First-principles data

We ran GLLB-SC on PdGeS2Se in C2/m and found that its conduction-band effective mass is 0.41 m₀.